W on a Cd$_{2}$SeTe(110) substrate | r2SCAN | interface energy 2.01 J/m²
La on an InGaP$_{2}$(110) substrate | r2SCAN | interface energy -3.36 J/m²
NiSi on InAlAs2(001) | r2SCAN | interface energy 1.28 J/m²
PdIn on a CdZnTe$_{2}$(001) substrate | r2SCAN | interface energy 0.716 J/m²
Au on a Si(001) substrate | r2SCAN | interface energy 0.428 J/m²
ZrN on a ZnTe(110) substrate | r2SCAN | interface energy 1.26 J/m²
α-FeSi$_{2}$ on a Ge(001) substrate | r2SCAN | interface energy 1.67 J/m²
Ru on InGaP2(001) | r2SCAN | interface energy 0.632 J/m²
BaGe on a SiGe(110) substrate | r2SCAN | interface energy 0.498 J/m²
Sr on a BAs(110) substrate | r2SCAN | interface energy -2.16 J/m²
Ca on a GaAs(110) substrate | r2SCAN | interface energy -2.83 J/m²
ZrSi$_{2}$ on an AlGaSb$_{2}$(001) substrate | r2SCAN | interface energy 0.438 J/m²
WSi$_{2}$ on a BAs(110) substrate | r2SCAN | interface energy 2.10 J/m²
Be on an InAlP$_{2}$(001) substrate | r2SCAN | interface energy 1.43 J/m²
NiGa on an InAlAs$_{2}$(001) substrate | r2SCAN | interface energy 0.996 J/m²
CoSi$_{2}$ on an InP(001) substrate | r2SCAN | interface energy 1.47 J/m²
CaGe$_{2}$ on an InP(110) substrate | r2SCAN | interface energy 0.0157 J/m²
Ni$_{3}$Si on a Si(001) substrate | r2SCAN | interface energy 0.800 J/m²
YSb on a Si(110) substrate | r2SCAN | interface energy 1.02 J/m²
Be on AlAs(001) | r2SCAN | interface energy 1.67 J/m²
Lu$_{3}$Si$_{5}$ on a BP(001) substrate | r2SCAN | interface energy 0.536 J/m²
Y$_{3}$Si$_{5}$ on a BeTe(110) substrate | r2SCAN | interface energy -0.242 J/m²
Sc$_{5}$Si$_{3}$ on a SiGe(001) substrate | r2SCAN | interface energy 0.595 J/m²
Zn on AlGaSb2(110) | r2SCAN | interface energy 0.679 J/m²